Relaxed structures from a DFT study of F on C's site at the C core of the Frank partial of vacancy type in SiC (P63mc)

They can include metastable forms and reference structures, such as a clean host or a free molecule. Learned potentials proposed many of the starting structures, and made any amorphous part.

The defect in the dipole's cell (C359FSi360, charge +1), relaxed in r2SCAN:
720
Lattice="15.9459 -19.0004 0.0069 16.0182 19.0004 0.1043 0 0 12.3107" pbc="T T T"
C 15.936 -9.076 0.031
C 14.194 -6.488 0.047
Si 21.267 -10.888 0.056
C 21.253 -9.001 0.059
Si 19.473 -8.437 0.052
Si 24.799 -8.035 0.069
C 19.48 -6.549 0.074
Si 15.98 -5.931 0.067
Si 21.233 -5.865 0.077
C 16.028 -4.06 0.104
C 21.25 -4 0.097
C 10.703 -3.706 0.061
Si 17.792 -3.438 0.111
Si 12.543 -3.334 0.101
Si 21.25 3.989 0.147
C 5.411 4.772 0.053
C 10.697 5.616 0.133
Si 7.127 5.738 0.084
C 21.277 5.85 0.105
C 16.013 5.929 0.127
Si 12.472 6.383 0.126
Si 17.774 6.569 0.116
C 7.128 7.648 0.081
C 12.473 8.258 0.103
C 17.769 8.461 0.09
Si 10.67 8.698 0.092
Si 15.994 9.076 0.091
C 10.665 10.572 0.069
C 17.87 -1.565 0.152
C 12.68 -1.505 0.188
Si 10.967 -0.866 0.237
Si 16.13 -0.935 0.162
Si 21.356 -0.914 0.152
C 16.122 0.93 0.195
Si 14.388 1.55 0.21
Si 19.539 1.55 0.225
C 8.921 2.868 0.174
C 14.295 3.41 0.168
C 19.494 3.421 0.158
Si 10.752 3.762 0.17
Si 16.037 4.056 0.157
C 11.011 0.929 0.295
C 21.275 0.916 0.306
Si 9.183 1.011 0.409
Si 6.235 0.111 1.035
C 4.415 -0.445 1.308
C 25.255 0.461 1.343
Si 7.965 -5.228 1.449
C 7.987 -3.317 1.382
C 2.599 -2.935 1.43
Si 4.418 -2.357 1.397
Si 0.777 0.315 1.41
Si 2.663 2.877 1.446
C 16.788 -16.759 1.461
C 18.62 -14.207 1.52
C 13.233 -14.038 1.496
Si 15.029 -13.488 1.51
C 15.042 -11.571 1.542
C 9.731 -11.098 1.513
Si 13.284 -10.821 1.533
C 7.944 -8.388 1.494
Si 11.512 -8.146 1.533
C 11.517 -6.263 1.55
C 6.161 -5.681 1.466
Si 24.226 -1.103 1.539
C 30.885 -0.309 1.528
Si 27.181 0.532 1.474
Si 14.963 16.75 1.547
Si 20.404 -13.53 1.556
C 20.406 -11.598 1.583
Si 18.607 -10.998 1.565
C 18.599 -9.1 1.584
C 13.265 -8.93 1.551
C 23.925 -8.741 1.608
Si 16.828 -8.457 1.577
Si 22.117 -8.301 1.601
C 16.843 -6.569 1.603
C 22.116 -6.436 1.614
Si 18.608 -5.936 1.615
Si 13.337 -5.831 1.587
Si 23.863 -5.708 1.604
C 18.644 -4.064 1.643
C 13.394 -3.981 1.634
C 23.841 -3.889 1.599
Si 15.179 -3.418 1.648
Si 20.394 -3.404 1.644
Si 9.805 -3.007 1.6
Si 25.494 -2.975 1.593
C 29.104 -2.934 1.563
C 27.365 2.521 1.557
Si 29.185 3.026 1.569
Si 23.877 3.8 1.575
C 23.933 5.647 1.585
Si 25.754 6.004 1.597
Si 20.417 6.506 1.642
C 9.812 8.015 1.642
Si 7.988 8.387 1.617
C 15.127 8.423 1.637
C 20.418 8.388 1.618
Si 23.994 8.722 1.603
Si 13.336 8.947 1.637
Si 18.656 9.073 1.624
C 13.32 10.844 1.611
C 18.639 10.971 1.603
Si 11.513 11.306 1.607
Si 22.201 11.409 1.596
Si 16.854 11.625 1.602
C 11.494 13.217 1.591
C 16.83 13.543 1.579
Si 13.214 14.088 1.58
Si 18.623 14.151 1.568
C 15.273 -1.553 1.698
C 20.488 -1.544 1.685
Si 13.546 -0.915 1.723
Si 18.73 -0.937 1.695
Si 16.958 1.561 1.734
C 11.686 3.326 1.719
C 16.897 3.438 1.699
C 22.093 3.359 1.69
Si 8.302 3.528 1.739
Si 13.423 3.994 1.703
Si 18.644 4.054 1.693
C 8.089 5.322 1.661
C 13.379 5.845 1.672
C 18.643 5.93 1.659
Si 9.828 6.159 1.669
Si 15.134 6.538 1.663
C 9.93 -1.172 1.807
C 13.561 0.928 1.756
C 18.695 0.927 1.753
Si 11.822 1.505 1.806
Si 22.166 1.514 1.884
C 8.729 -0.042 2.026
F 6.688 2.916 1.988
C 7.23 -0.5 2.526
Si 24.476 1.276 2.829
C 5.331 -3.013 2.948
Si 7.159 -2.506 2.867
C 1.719 -0.322 2.937
Si 3.571 0.28 2.887
C 14.042 -16.692 2.997
Si 15.872 -16.097 3.002
C 15.915 -14.173 3.044
Si 12.38 -13.296 3.04
Si 8.846 -7.85 3.033
C 8.83 -5.948 3.006
Si 5.307 -4.958 2.997
C 28.057 -0.269 3.035
C 3.652 2.255 2.963
Si 17.709 -13.552 3.063
C 17.719 -11.636 3.098
C 12.383 -11.383 3.067
Si 15.94 -10.968 3.087
Si 21.259 -10.871 3.133
Si 10.636 -10.568 3.056
C 15.934 -9.073 3.109
C 21.248 -8.99 3.135
C 10.599 -8.676 3.065
Si 14.176 -8.365 3.098
Si 19.469 -8.429 3.13
Si 24.8 -8.033 3.148
C 14.194 -6.487 3.124
C 24.798 -6.165 3.142
Si 15.979 -5.929 3.144
Si 10.658 -5.569 3.086
Si 26.52 -5.264 3.137
C 10.703 -3.702 3.135
Si 22.988 -3.315 3.138
C 26.49 -3.336 3.129
Si 28.154 -2.333 3.098
C 23.153 -1.419 3.111
Si 29.955 0.355 3.065
C 24.698 3.093 3.092
Si 26.542 3.326 3.107
C 5.372 4.951 3.135
C 26.601 5.248 3.131
Si 23.075 6.329 3.136
C 23.077 8.203 3.141
C 21.303 10.844 3.138
C 15.973 10.979 3.148
Si 14.175 11.554 3.145
Si 19.536 11.58 3.137
C 14.144 13.495 3.123
C 19.523 13.499 3.112
Si 15.924 14.184 3.114
C 15.897 16.116 3.089
Si 17.72 16.74 3.071
C 19.478 -6.544 3.151
Si 21.233 -5.863 3.155
C 16.028 -4.059 3.181
C 21.25 -3.998 3.174
Si 17.792 -3.437 3.188
Si 12.545 -3.336 3.177
C 17.871 -1.565 3.229
Si 16.131 -0.936 3.239
Si 21.356 -0.914 3.23
C 14.298 3.411 3.248
C 19.493 3.421 3.236
Si 21.25 3.989 3.225
Si 16.039 4.057 3.235
C 10.715 5.624 3.216
Si 7.135 5.806 3.191
C 21.277 5.85 3.183
C 16.015 5.93 3.206
Si 12.481 6.388 3.212
Si 17.775 6.57 3.195
C 7.127 7.685 3.164
C 12.476 8.262 3.183
C 17.77 8.461 3.168
Si 10.672 8.702 3.18
Si 21.322 8.953 3.152
Si 15.995 9.078 3.171
C 10.666 10.575 3.152
C 12.686 -1.51 3.263
Si 10.976 -0.872 3.312
C 16.123 0.93 3.272
Si 14.389 1.55 3.287
Si 19.539 1.55 3.302
C 9.062 2.903 3.262
Si 5.343 3.091 3.255
Si 10.798 3.771 3.272
C 11.042 0.918 3.371
C 21.275 0.915 3.384
Si 9.229 1.031 3.467
Si 6.336 0.227 4.251
C 4.486 -0.357 4.401
C 25.256 0.461 4.42
C 16.795 -16.752 4.529
C 6.162 -5.676 4.544
Si 7.966 -5.223 4.524
C 7.99 -3.309 4.458
C 2.623 -2.904 4.51
Si 4.449 -2.315 4.479
Si 0.787 0.32 4.488
Si 2.666 2.891 4.549
C 18.618 -14.19 4.603
C 13.233 -14.037 4.573
Si 15.029 -13.486 4.587
C 15.042 -11.569 4.62
C 9.731 -11.098 4.591
Si 18.597 -10.981 4.648
Si 13.284 -10.821 4.611
C 13.265 -8.929 4.629
C 7.944 -8.387 4.571
Si 11.512 -8.145 4.61
C 11.517 -6.262 4.626
C 29.107 -2.931 4.641
Si 24.225 -1.102 4.617
C 30.892 -0.305 4.605
Si 27.182 0.532 4.551
C 6.361 2.323 4.58
C 27.365 2.521 4.634
Si 29.186 3.027 4.645
Si 18.635 14.168 4.646
Si 14.967 16.754 4.626
Si 20.384 -13.46 4.673
C 20.395 -11.557 4.674
C 18.593 -9.089 4.663
C 23.925 -8.737 4.689
Si 16.824 -8.452 4.655
Si 22.116 -8.299 4.681
C 16.841 -6.565 4.681
C 22.115 -6.434 4.692
Si 18.606 -5.934 4.693
Si 13.337 -5.831 4.665
Si 23.863 -5.707 4.682
C 18.644 -4.063 4.721
C 13.395 -3.981 4.712
C 23.841 -3.889 4.677
Si 15.18 -3.418 4.726
Si 20.394 -3.404 4.722
Si 9.81 -3.007 4.676
Si 25.494 -2.974 4.671
Si 23.877 3.8 4.652
C 8.04 5.243 4.723
C 23.933 5.647 4.662
C 18.643 5.93 4.737
Si 25.754 6.004 4.674
Si 9.796 6.118 4.745
Si 15.136 6.539 4.743
Si 20.417 6.507 4.72
C 9.801 7.995 4.718
Si 7.987 8.394 4.704
C 15.127 8.424 4.716
C 20.418 8.389 4.696
Si 23.994 8.723 4.681
Si 13.336 8.948 4.717
Si 18.657 9.075 4.702
C 13.32 10.845 4.69
C 18.64 10.973 4.681
Si 11.513 11.307 4.687
Si 22.202 11.412 4.673
Si 16.858 11.631 4.68
C 11.495 13.219 4.67
C 16.838 13.554 4.657
Si 13.215 14.09 4.659
C 15.275 -1.554 4.776
C 20.489 -1.544 4.763
Si 13.549 -0.917 4.801
Si 18.73 -0.938 4.773
C 13.569 0.926 4.836
C 18.695 0.927 4.831
Si 16.958 1.561 4.812
Si 8.068 3.344 4.752
C 11.707 3.323 4.812
C 16.898 3.438 4.778
C 22.093 3.359 4.768
Si 13.433 3.994 4.79
Si 18.644 4.054 4.771
C 13.384 5.844 4.753
C 9.945 -1.174 4.88
Si 11.832 1.504 4.888
Si 22.166 1.514 4.961
C 8.758 -0.059 5.105
C 7.272 -0.548 5.646
Si 24.476 1.276 5.906
C 5.341 -3.004 6.028
Si 7.175 -2.511 5.954
C 1.715 -0.325 6.017
Si 3.559 0.301 5.978
C 14.043 -16.691 6.071
Si 15.873 -16.096 6.082
C 15.912 -14.172 6.122
Si 17.704 -13.55 6.147
Si 12.381 -13.296 6.117
C 12.384 -11.383 6.145
Si 10.636 -10.568 6.133
C 10.6 -8.676 6.143
Si 8.846 -7.85 6.109
C 8.831 -5.948 6.082
Si 5.311 -4.952 6.074
C 28.057 -0.268 6.112
Si 29.956 0.355 6.141
C 3.589 2.24 6.069
Si 5.399 2.926 6.135
C 17.715 -11.634 6.177
Si 15.938 -10.966 6.166
Si 21.263 -10.868 6.22
C 15.933 -9.073 6.187
C 21.251 -8.988 6.217
Si 14.175 -8.364 6.176
Si 19.469 -8.429 6.21
Si 24.8 -8.033 6.228
C 14.194 -6.487 6.202
C 19.478 -6.544 6.23
C 24.798 -6.165 6.221
Si 15.979 -5.928 6.223
Si 21.233 -5.863 6.234
Si 10.659 -5.57 6.163
Si 26.519 -5.264 6.215
C 10.705 -3.704 6.212
Si 22.988 -3.315 6.216
C 26.49 -3.336 6.207
Si 28.154 -2.332 6.175
C 23.153 -1.42 6.189
C 24.698 3.094 6.169
Si 26.542 3.326 6.183
C 5.38 4.889 6.178
C 26.602 5.248 6.208
Si 7.119 5.765 6.249
Si 23.075 6.329 6.213
C 7.126 7.666 6.236
C 23.077 8.203 6.218
C 17.77 8.462 6.246
Si 21.322 8.954 6.23
Si 15.995 9.079 6.249
C 10.664 10.568 6.228
C 21.303 10.845 6.215
C 15.974 10.981 6.225
Si 14.176 11.555 6.223
Si 19.538 11.583 6.215
C 14.146 13.495 6.2
C 19.526 13.505 6.19
Si 15.926 14.186 6.192
C 15.9 16.117 6.167
Si 17.722 16.747 6.151
C 16.028 -4.059 6.26
C 21.25 -3.999 6.253
Si 17.792 -3.438 6.267
Si 12.547 -3.336 6.254
C 17.871 -1.565 6.307
C 12.69 -1.51 6.341
Si 16.132 -0.936 6.318
Si 21.356 -0.914 6.308
C 9 2.872 6.299
C 14.303 3.409 6.331
C 19.493 3.421 6.314
Si 10.748 3.752 6.329
Si 21.25 3.989 6.302
Si 16.041 4.056 6.317
C 10.698 5.609 6.287
C 21.277 5.85 6.261
C 16.016 5.929 6.285
Si 12.469 6.38 6.286
Si 17.776 6.57 6.273
C 12.471 8.257 6.259
Si 10.665 8.69 6.255
Si 10.98 -0.872 6.39
C 11.04 0.919 6.449
C 16.125 0.929 6.352
Si 14.391 1.549 6.367
Si 19.539 1.55 6.38
C 21.275 0.916 6.461
Si 9.222 1.024 6.546
Si 6.347 0.222 7.344
C 7.996 -3.32 7.537
C 4.486 -0.361 7.479
C 25.255 0.461 7.497
C 16.778 -16.755 7.613
C 7.944 -8.388 7.648
C 6.164 -5.678 7.621
Si 7.969 -5.229 7.602
C 2.623 -2.905 7.588
Si 4.451 -2.314 7.557
Si 0.78 0.32 7.567
Si 27.181 0.532 7.628
C 6.352 2.284 7.628
Si 2.653 2.877 7.617
C 18.616 -14.201 7.678
C 13.232 -14.038 7.651
Si 15.028 -13.487 7.667
Si 20.401 -13.511 7.726
C 15.042 -11.57 7.699
C 20.401 -11.586 7.746
C 9.731 -11.098 7.668
Si 18.605 -10.994 7.726
Si 13.284 -10.821 7.689
C 18.597 -9.097 7.741
C 13.265 -8.93 7.707
Si 16.827 -8.456 7.734
Si 11.513 -8.146 7.688
C 11.518 -6.263 7.704
Si 13.338 -5.831 7.743
Si 25.493 -2.975 7.748
C 29.105 -2.933 7.718
Si 24.225 -1.103 7.694
C 30.887 -0.307 7.682
C 27.364 2.521 7.71
Si 29.183 3.027 7.721
Si 23.877 3.8 7.73
C 23.933 5.647 7.74
C 11.494 13.216 7.747
C 16.839 13.554 7.734
Si 13.215 14.089 7.736
Si 18.636 14.168 7.724
Si 14.966 16.752 7.703
C 23.925 -8.744 7.766
Si 22.117 -8.303 7.762
C 16.842 -6.568 7.759
C 22.116 -6.437 7.771
Si 18.607 -5.936 7.772
Si 23.863 -5.708 7.76
C 18.644 -4.064 7.8
C 13.395 -3.982 7.79
C 23.841 -3.889 7.755
Si 15.18 -3.418 7.805
Si 20.394 -3.404 7.8
Si 9.814 -3.013 7.754
C 20.488 -1.544 7.841
Si 8.041 3.311 7.807
C 22.093 3.359 7.845
Si 18.645 4.054 7.85
C 8.032 5.221 7.792
C 13.376 5.841 7.828
C 18.644 5.93 7.815
Si 25.754 6.004 7.752
Si 9.783 6.104 7.816
Si 15.131 6.536 7.819
Si 20.417 6.507 7.798
C 9.799 7.985 7.794
Si 7.985 8.381 7.777
C 15.125 8.422 7.792
C 20.418 8.389 7.773
Si 23.994 8.722 7.758
Si 13.333 8.944 7.792
Si 18.657 9.075 7.779
C 13.32 10.842 7.766
C 18.641 10.973 7.758
Si 11.512 11.303 7.763
Si 22.202 11.411 7.75
Si 16.858 11.631 7.758
C 15.275 -1.554 7.854
Si 13.549 -0.917 7.88
Si 18.729 -0.938 7.851
C 13.565 0.926 7.914
C 18.695 0.927 7.91
Si 16.959 1.56 7.891
C 11.682 3.321 7.877
C 16.899 3.437 7.858
Si 13.416 3.99 7.862
C 9.947 -1.18 7.956
Si 11.826 1.504 7.966
Si 22.166 1.514 8.039
C 8.759 -0.071 8.185
C 7.276 -0.575 8.724
Si 7.177 -2.527 9.031
Si 24.476 1.276 8.984
C 14.033 -16.694 9.15
C 5.341 -3.012 9.105
C 1.707 -0.331 9.094
Si 3.552 0.293 9.052
C 3.579 2.228 9.139
Si 15.86 -16.101 9.157
C 15.913 -14.176 9.2
Si 17.712 -13.56 9.222
Si 12.38 -13.297 9.195
C 12.384 -11.384 9.223
Si 15.942 -10.97 9.244
Si 10.637 -10.569 9.211
C 10.601 -8.678 9.22
Si 8.847 -7.854 9.186
C 8.833 -5.956 9.159
Si 10.66 -5.573 9.242
Si 5.31 -4.958 9.151
C 28.053 -0.27 9.189
Si 29.948 0.353 9.218
Si 5.395 2.9 9.16
C 24.698 3.093 9.247
C 5.386 4.858 9.249
C 15.896 16.113 9.244
Si 17.718 16.742 9.228
C 17.719 -11.643 9.256
Si 21.265 -10.892 9.296
C 15.935 -9.076 9.265
C 21.252 -9.003 9.295
Si 14.177 -8.366 9.254
Si 19.472 -8.437 9.287
Si 24.799 -8.038 9.304
C 14.194 -6.488 9.28
C 19.48 -6.549 9.307
C 24.798 -6.169 9.298
Si 15.98 -5.93 9.301
Si 21.233 -5.865 9.312
Si 26.519 -5.266 9.292
C 16.028 -4.06 9.339
C 21.25 -4 9.33
C 10.707 -3.707 9.291
Si 17.792 -3.438 9.345
Si 12.547 -3.337 9.333
Si 22.988 -3.315 9.293
C 26.489 -3.338 9.283
Si 28.152 -2.334 9.252
C 23.152 -1.42 9.266
Si 26.542 3.325 9.261
C 26.601 5.247 9.286
Si 7.119 5.748 9.316
C 21.277 5.85 9.338
Si 23.076 6.329 9.291
Si 17.774 6.569 9.35
C 7.13 7.652 9.312
C 23.077 8.203 9.296
C 12.47 8.254 9.336
C 17.769 8.461 9.323
Si 10.663 8.686 9.329
Si 21.322 8.953 9.307
Si 15.994 9.077 9.325
C 10.663 10.565 9.305
C 21.303 10.843 9.292
C 15.974 10.979 9.301
Si 14.175 11.553 9.299
Si 19.537 11.581 9.292
C 14.144 13.493 9.277
C 19.525 13.501 9.267
Si 15.925 14.184 9.269
C 17.87 -1.565 9.386
C 12.688 -1.511 9.419
Si 16.13 -0.936 9.396
Si 21.356 -0.914 9.386
C 16.122 0.929 9.43
Si 14.386 1.549 9.445
C 8.986 2.863 9.377
C 14.293 3.409 9.406
C 19.494 3.42 9.392
Si 10.732 3.748 9.399
Si 21.25 3.989 9.38
Si 16.035 4.055 9.392
C 10.691 5.606 9.363
C 16.013 5.928 9.361
Si 12.463 6.378 9.36
Si 10.977 -0.874 9.468
C 11.034 0.916 9.528
C 21.275 0.915 9.539
Si 19.539 1.55 9.458
Si 9.214 1.016 9.624
Si 6.354 0.179 10.389
C 7.999 -3.343 10.61
Si 4.445 -2.328 10.631
C 4.477 -0.378 10.554
Si 0.764 0.311 10.639
C 25.255 0.461 10.576
C 6.358 2.237 10.645
C 16.763 -16.764 10.685
C 13.232 -14.039 10.729
Si 15.029 -13.489 10.743
C 9.731 -11.099 10.746
C 7.945 -8.389 10.727
C 6.163 -5.684 10.698
Si 7.97 -5.241 10.678
C 2.616 -2.914 10.664
Si 27.18 0.531 10.706
Si 2.634 2.861 10.677
C 18.619 -14.22 10.759
Si 20.418 -13.566 10.81
C 15.042 -11.572 10.776
C 20.41 -11.618 10.83
Si 18.612 -11.008 10.803
Si 13.284 -10.822 10.767
C 18.601 -9.106 10.818
C 13.265 -8.93 10.785
C 23.924 -8.749 10.843
Si 16.83 -8.461 10.811
Si 22.118 -8.306 10.836
Si 11.513 -8.147 10.766
C 16.844 -6.571 10.837
C 22.116 -6.439 10.847
C 11.517 -6.264 10.783
Si 18.608 -5.938 10.849
Si 13.337 -5.831 10.821
Si 23.863 -5.709 10.837
C 23.84 -3.89 10.832
Si 9.813 -3.017 10.833
Si 25.493 -2.976 10.826
C 29.102 -2.936 10.795
Si 24.225 -1.103 10.772
C 30.877 -0.312 10.758
C 27.363 2.52 10.79
Si 29.183 3.025 10.801
Si 23.878 3.8 10.808
C 23.933 5.646 10.818
Si 25.754 6.003 10.83
Si 23.994 8.722 10.836
C 13.319 10.842 10.842
C 18.64 10.971 10.835
Si 11.512 11.304 10.838
Si 22.201 11.408 10.828
Si 16.857 11.628 10.835
C 11.493 13.216 10.823
C 16.835 13.549 10.812
Si 13.213 14.087 10.812
Si 18.632 14.162 10.801
Si 14.96 16.748 10.779
C 18.644 -4.065 10.877
C 13.394 -3.981 10.869
Si 15.179 -3.418 10.883
Si 20.394 -3.404 10.877
C 15.272 -1.553 10.933
C 20.488 -1.544 10.918
Si 18.729 -0.938 10.929
Si 8.016 3.309 10.876
C 16.897 3.437 10.933
C 22.093 3.359 10.923
Si 13.412 3.99 10.939
Si 18.644 4.054 10.926
C 8.031 5.215 10.87
C 13.375 5.841 10.903
C 18.643 5.93 10.892
Si 9.784 6.104 10.892
Si 15.131 6.536 10.895
Si 20.417 6.506 10.875
C 9.8 7.985 10.874
Si 7.984 8.375 10.852
C 15.125 8.421 10.869
C 20.418 8.388 10.851
Si 13.334 8.944 10.867
Si 18.656 9.073 10.856
C 9.943 -1.182 11.035
Si 13.545 -0.915 10.958
C 13.558 0.928 10.994
C 18.695 0.927 10.987
Si 11.816 1.502 11.045
Si 16.958 1.561 10.967
C 11.67 3.321 10.952
Si 22.166 1.514 11.117
C 8.744 -0.084 11.268
C 7.269 -0.64 11.758
Si 7.17 -2.551 12.093
Si 3.507 0.246 12.122
Si 24.476 1.276 12.062
C 14.038 -16.694 12.231
Si 15.868 -16.102 12.237
C 8.83 -5.952 12.241
Si 5.305 -4.966 12.227
C 5.331 -3.027 12.18
C 1.679 -0.352 12.165
C 3.523 2.177 12.199
Si 5.345 2.673 12.162
C 15.913 -14.177 12.277
Si 17.709 -13.561 12.295
Si 12.38 -13.297 12.273
C 17.717 -11.644 12.332
C 12.384 -11.384 12.3
Si 15.941 -10.971 12.32
Si 10.636 -10.569 12.289
C 10.6 -8.677 12.298
Si 14.177 -8.366 12.331
Si 8.846 -7.852 12.266
Si 10.658 -5.572 12.321
Si 28.152 -2.335 12.33
C 23.153 -1.42 12.344
C 28.054 -0.271 12.268
Si 29.951 0.352 12.297
C 24.698 3.093 12.325
Si 26.542 3.325 12.34
C 19.521 13.494 12.345
Si 15.919 14.177 12.347
C 15.887 16.104 12.32
Si 17.704 16.725 12.304
C 24.798 -6.167 12.375
Si 26.519 -5.265 12.369
Si 22.988 -3.315 12.371
C 26.489 -3.338 12.361
C 26.601 5.247 12.364
Si 23.075 6.329 12.369
C 23.077 8.203 12.374
Si 21.322 8.952 12.385
C 21.302 10.842 12.37
C 15.972 10.977 12.378
Si 14.174 11.551 12.376
Si 19.535 11.577 12.369
C 14.141 13.49 12.354
